TiF [R-3m] was studied in HISS, where its theoretical E$_g$ equals 0.00 eV. Within DFT (PBEsol), the (110) surface of MgCd2Te3 [Cmc21] (13.5 Å film) is found to have an electron affinity χ of 3.80 eV. Mg3Au12In [P4/mmm] was studied in vdW-DF2, where its electronic density of states near the Fermi level (within about 0.4 eV) equals 0.310 states/eV per atom. A neutral N vacancy defect in Zr$_4$InGeN$_2$ [#187] (relative to the pure elements, supercell of 32 atoms) was studied in PET-OMAD-S (machine-learned potential), where its defect formation energy equals 4.54 eV. Within hybrid DFT (HSE06), TaCo4Al5 [P4/mmm] is found to have an electronic density of states near the Fermi level (within about 0.2 eV) of 0.262 states/eV per atom. Within HISS, a (100) slab of InSbSe$_3$ [#62] (10.1 Å thick film) is found to have an ionization energy of 6.23 eV. Within DFT (LDA), neutral antisite Ga on the In sublattice (next to 3 As and 1 P) in In$_3$Ga$_4$PAs$_6$ [#1] (relative to the pure elements, supercell of 28 atoms) (remark: doubtful: it includes the strain energy of another functional's geometry) is found to have a defect formation energy of -0.16 eV. Ti2MnTe6 [P-3m1] was studied in r²SCAN+rVV10, where its a-axis lattice constant equals 3.812 Å and its lattice constant c equals 19.47 Å. Within r²SCAN+D3(BJ), a neutral S vacancy (site 4 of 4) in Pt2S2SeTe [P3m1] (36-atom cell) is found to have an average outward displacement of the defect's nearest neighbors of 0.043 Å and a maximum host-atom displacement Δr$_{max}$ of 0.203 Å. Neutral antisite Al on the Ga sublattice (site 2 of 3) in InGa$_3$Al$_3$Sb$_7$ [#44] (relative to the pure elements, supercell of 28 atoms) was studied in hybrid DFT (HSE06) (remark: doubtful: it includes the strain energy of another functional's geometry), where its defect formation energy equals -0.07 eV. Within hybrid DFT (HSE06), a (11-20) film of SrAgCu (about 11 Å thick, with Cd for the outermost Ag) is found to have a theoretical E$_g$ of 0.00 eV. Sc$_4$ZrTi$_3$Co$_8$ [#221] was studied in SevenNet-0 (machine-learned potential), where its v$_t$ (polycrystal) equals 1.968 km s⁻¹ and its Debye temperature Θ$_D$ from the average sound velocity equals 271.5 K.